| Crystal | Symmetry | Theory | Remark | Calculated E_g sampled on the k-grid (possibly larger than the full-zone gap, set to 0 when less than 0.1 eV) [eV] |
|---|---|---|---|---|
| NaTl2NiF6 | Fm-3m | DFT (r2SCAN) | - | 0.00 |
| Y11OsFe3 | Fm-3m | DFT (PBE) | - | 0.00 |
| Re6Co2PbO18 | R-3m | PBE+U | - | 0.00 |
| TbNiGe3 | Cmmm | DFT (PBE) | 4f levels left out | 0.00 |
| Y3Co6Sn5 | Immm | DFT (PBE) | - | 0.00 |
| Mg2DyCr3S8 | R-3m | DFT (PBE) | 4f levels left out | 1.12 |
| Tm2Mn12InSn11 | P-6m2 | DFT (PBE) | 4f levels left out | 0.00 |
| LiNi2SnF9 | Cccm | DFT (r2SCAN) | - | 1.74 |
| MgCuCrO4 | Pnma | PBE+U | - | 0.00 |
| KCoAsO4 | R-3 | PBE+U | - | 2.23 |
| Li3Cr3TiO8 | C2/m | PBE+U | - | 2.51 |
| YCoNb2O8 | P2/c | PBE+U | - | 1.20 |